At the r2SCAN+rVV10 level, initially bare Si0.5Ge0.5(100), with buckled dimers (p(2×2)), after adsorbing 13.1 Br per nm² (1.23 nm² cell) (remark: a rebuilt layer, which a real surface needn't reach; from a provisional projection; one random arrangement of the alloy) shows an average back-bond ICOHP to Ge before surface modification (bonds that stay intact, surface Ge that receives 1 added Br) of -4.55 eV and a final-state average ICOHP of the unbroken back bonds to Ge of surface Ge atoms having 1 added Br neighbours of -4.96 eV.

According to r2SCAN+rVV10, initially bare Ge(100), with buckled dimers (p(2×2)), after adsorbing 3.1 HBr per nm² (1.28 nm² cell) (remark: from a provisional projection) has an average back-bond ICOHP to Ge before surface modification (bonds that stay intact, surface Ge that receives 1 added Br) of -4.59 eV and a final-state average ICOHP of the unbroken back bonds to Ge of surface Ge atoms having 1 added Br neighbours of -5.03 eV.